HSE06 gives RhAsS in Pca21 a formation energy of -0.87 eV per atom.
PBEsol predicts that BaScSi in P4/nmm has a formation energy of -0.52 eV per atom.
PBEsol predicts that monoclinic Cu2GeS3 has a formation energy of -0.37 eV per atom. As measured, Cu2GeS3 (Cc) has a formation enthalpy of -213.7 kJ/mol (298 K, EMF).
r²SCAN predicts that Sc5Ag4Al in P4/mmm has a formation energy of -0.33 eV per atom.
BLYP predicts that Sr6Te5Se in C2/m (remark: doubtful: it includes the strain energy of another functional's geometry) has a formation energy of -1.89 eV per atom.
HSE06+D3(BJ) predicts that a nanosheet of La2SeSTe4 in Amm2 (1 layer) (remark: doubtful: it includes the strain energy of another functional's geometry) has a formation energy of -1.38 eV per atom.
PET-MAD-S 1.6 (machine-learned potential) predicts that Cd2SnPbP3Sb in P1 has a formation energy of -0.05 eV per atom.
r2SCAN-L gives ZrRhPdAl in I-4m2 (remark: doubtful: it includes the strain energy of another functional's geometry) a formation energy of -0.82 eV per atom.